First-principles data

compound & space group & method & min. optical phonon freq. at Γ (imag. as negative) [1/cm] \\
\hline
ω-Fe & P6/mmm & r²SCAN & -130.9 \\
hexagonal K₃Sb & - & r²SCAN & 39.36 \\
hexagonal BaCaAs₂ & P6̄m2 & SG4 & 93.91 \\
tetragonal BaPd₂Ag₄ & I4/mmm & PET-OMAD-S (machine-learned potential) & 64.91 \\